Computed values

At the PBEsol level, ordered Sn0.5Si1.5GeC (Pmm2) (under biaxial strain of -1.2% in the (100) plane) shows a lattice constant a of 3.811 Å, a lattice constant b of 6.376 Å, a lattice constant c of 5.282 Å, a density of 4.816 g/cm³, a mean distance to the nearest neighbour of 2.068 Å and a shortest distance from C to its first shell of neighbours of 1.888 Å.
At the r2SCAN level, an ultrathin sheet of ScTeCl (in-plane uniaxial ε = +3.6%, ⊥ shortest lattice translation, other dimensions kept constant) (remark: without LO-TO splitting) shows a top optical phonon of 452 cm⁻¹.
According to PBE, Fe3Ag3Ga2 (Pmmm) has a longest distance from Ga to its first shell of neighbours of 2.911 Å.
At the HSE06@PBE level, HfSi2O6 (C222) shows a calculated smallest direct gap of 6.899 eV.
According to PBEsol, an ultrathin sheet of Pt2SnSSe5 (uniaxial strain of -0.5% in the sheet plane, transverse to the shortest primitive vector) (remark: doubtful) has an ionization potential of 5.6 eV.
At the PBE level, AlYScN3 (Imm2) (remark: doubtful: it includes the strain energy of another functional's geometry) shows an energy of formation of -1.4 eV per atom.
At the r2SCAN level, AlCuAg (P3m1) (pressurized to 9 GPa) shows a change in volume of -6.347 %.
At the LDA level, B2 RuSc (+3% biaxial (111) strain at constant perpendicular cell length) shows a density of states within about 0.2 eV of the Fermi level of 0.983 states/eV per atom, a mean Fermi velocity of 4.929 10⁵ m/s, an energy relative to the unstrained cell of 31.98 meV/atom and a mean in-plane stress, positive in tension of 9.688 GPa.